Computed values

We ran DFT (PBEsol) on BaLa₂ZrO₆ (barium lanthanum zirconium oxide) (space group P2₁/c) (-3% uniaxial strain along [010], other dimensions held) and found that its mean NN distance is 2.190 angstrom, its minimum first-shell distance around O is 2.076 angstrom and its maximum distance from O to its first-shell neighbors is 2.528 angstrom.
When CrNiAs (chromium nickel arsenide) (space group P-62m) (+2.25% shear strain between [11-20] and [1-100]) is calculated with DFT (PBEsol), the mean NN distance is 2.368 angstrom, the minimum first-shell distance around Ni is 2.299 angstrom and the maximum distance from Ni to its first-shell neighbors is 2.836 angstrom.
When Mg2HfSiO6 (space group R3) (+2.4% uniaxial strain along [0001], other dimensions held) is calculated with DFT (PBE), the mean NN distance is 1.906 angstrom, the minimum first-shell distance around O is 1.793 angstrom and the maximum distance from O to its first-shell neighbors is 2.195 angstrom.
When LiFeS₂ (lithium iron sulfide) (space group C2/m) (+3% biaxial strain in the (001) plane, other dimensions held) is calculated with DFT (PBEsol), the mean NN distance is 2.376 angstrom, the minimum first-shell distance around S is 2.300 angstrom and the maximum distance from S to its first-shell neighbors is 2.605 angstrom.
We ran DFT (PBEsol) on an ultrathin sheet of MoSSe (-1.5% uniaxial strain in its plane, at right angles to a shortest lattice vector) and found that its mean NN distance is 2.424 angstrom, its thickness d from the bottommost to the topmost atom is 3.238 angstrom, its minimum first-shell distance around Mo is 2.385 angstrom, its maximum distance from Mo to its first-shell neighbors is 2.512 angstrom and its in-plane transverse strain is 0.350 %.
When Rb₂Ca₂AsSb (space group P4mm) (+1.5% biaxial strain in the (001) plane, other dimensions held) is calculated with DFT (PBEsol), the mean NN distance is 3.223 angstrom, the minimum first-shell distance around Ca is 2.978 angstrom and the maximum distance from Ca to its first-shell neighbors is 3.135 angstrom.
When BiFe₂AlO₆ (bismuth iron aluminum oxide) (space group R3) (-4.5% biaxial strain in the (0001) plane, other dimensions held) is calculated with DFT (PBE), the mean NN distance is 1.928 angstrom, the minimum first-shell distance around Al is 1.894 angstrom and the maximum distance from Al to its first-shell neighbors is 1.918 angstrom.
When an ultrathin sheet of MoVSe₄ (molybdenum vanadium selenide) (on the lattice of MoVS4) is calculated with DFT (PBEsol), the mean NN distance is 2.449 angstrom, the thickness d from the bottommost to the topmost atom is 3.441 angstrom and the mean distance between the selenium site and the 3 closest atoms is 2.471 angstrom.
We ran DFT (PBEsol) on ordered Mg₀.₂Cd₀.₈O (space group P6₃mc) (+3.6% shear strain between [11-20] and [0001]) and found that its mean NN distance is 2.123 angstrom, its minimum first-shell distance around O is 1.957 angstrom and its maximum distance from O to its first-shell neighbors is 2.207 angstrom.
We ran DFT (PBE) on ordered Hf₀.₂₅Ti₀.₇₅N (space group P4/mmm) (+3% biaxial strain in the (100) plane, other dimensions held) and found that its mean NN distance is 2.147 angstrom, its minimum first-shell distance around Ti is 2.064 angstrom and its maximum distance from Ti to its first-shell neighbors is 2.395 angstrom.
We ran DFT (PBEsol) on Cs₄LiFeBr₈ (cesium lithium iron bromide) (space group P4/mmm) (+4.5% biaxial strain in the (001) plane, other dimensions held) and found that its mean NN distance is 2.809 angstrom, its minimum first-shell distance around Fe is 2.341 angstrom and its maximum distance from Fe to its first-shell neighbors is 2.341 angstrom.
When Ba₃Ga₃Si₂NbO₁₄ (space group P321) (+5.4% shear strain between [1-100] and [0001]) is calculated with DFT (PBEsol), the mean NN distance is 1.856 angstrom, the minimum first-shell distance around Si is 1.605 angstrom and the maximum distance from Si to its first-shell neighbors is 1.661 angstrom.
When Cr₄ZrMo₃N₈ (chromium zirconium molybdenum nitride) (space group Cm) (-3.6% uniaxial strain along [010], other dimensions held) is calculated with DFT (PBEsol), the mean NN distance is 2.025 angstrom, the minimum first-shell distance around Zr is 2.166 angstrom and the maximum distance from Zr to its first-shell neighbors is 2.261 angstrom.
When an ultrathin sheet of InS (indium sulfide) (-1% biaxial strain in its plane) is calculated with r2SCAN meta-GGA, the mean NN distance is 2.520 angstrom, the thickness d from the bottommost to the topmost atom is 3.144 angstrom, the minimum first-shell distance around S is 2.520 angstrom and the maximum distance from S to its first-shell neighbors is 2.587 angstrom.
When SrAgSH (space group P4/nmm) (on the lattice of SrAgSF) is calculated with r2SCAN meta-GGA, the mean NN distance is 2.592 angstrom and the mean distance between the hydrogen site and the 4 closest atoms is 2.486 angstrom.
When Al₅InN₄As₂ (space group Cm) (+2.4% uniaxial strain along [001], other dimensions held) is calculated with DFT (PBEsol), the mean NN distance is 2.039 angstrom, the minimum first-shell distance around In is 2.146 angstrom and the maximum distance from In to its first-shell neighbors is 2.184 angstrom.
When CdZn₂Ga₂O₆ (cadmium zinc gallium oxide) (space group R3m) (on the lattice of CdZn2In2O6) is calculated with DFT (PBEsol), the mean NN distance is 2.063 angstrom and the average Ga-site bond length (first coordination sphere) is 2.110 angstrom.
When Sr₂ZrTiO₆ (strontium zirconium titanium oxide) (space group P4mm) (on the lattice of Ba2ZrTiO6) is calculated with DFT (PBEsol), the mean NN distance is 2.092 angstrom and the mean distance between the strontium site and the 12 closest atoms is 2.915 angstrom.
We ran DFT (PBEsol) on an ultrathin sheet of InAlO₃ (indium aluminum oxide) and found that its mean NN distance is 1.965 angstrom, its thickness d from the bottommost to the topmost atom is 4.795 angstrom, its lattice constant a is 3.099 angstrom and its mean distance between the indium site and the 4 closest atoms is 2.026 angstrom.
We ran DFT (PBEsol) on PbHgZn6S8 (space group P3m1) (on the lattice of CdHgZn6S8) and found that its mean NN distance is 2.348 angstrom and its mean distance between the lead site and the 4 closest atoms is 2.735 angstrom.
When Al₃Ge (aluminum germanide) (space group P6₃/mmc) (on the lattice of Ga3Ge) is calculated with DFT (PBE), the mean NN distance is 2.980 angstrom and the mean distance between the aluminum site and the 12 closest atoms is 2.998 angstrom.
When an ultrathin sheet of TaS₂ (tantalum sulfide) (+0.8% biaxial strain in its plane) is calculated with DFT-LDA, the mean NN distance is 2.452 angstrom, the thickness d from the bottommost to the topmost atom is 3.037 angstrom, the minimum first-shell distance around Ta is 2.452 angstrom and the maximum distance from Ta to its first-shell neighbors is 2.452 angstrom.
We ran r2SCAN meta-GGA on ordered In₀.₆Al₀.₄Sb (space group C2) (on the lattice of Ga3Al2Sb5) and found that its mean NN distance is 2.621 angstrom and its mean distance between the indium site and the 4 closest atoms is 2.728 angstrom.
When LaCu₂Si₂ (lanthanum copper silicide) (space group I4/mmm) (+4.5% uniaxial strain along [110], other dimensions held) is calculated with r2SCAN meta-GGA, the mean NN distance is 2.603 angstrom, the minimum first-shell distance around La is 3.178 angstrom and the maximum distance from La to its first-shell neighbors is 3.300 angstrom.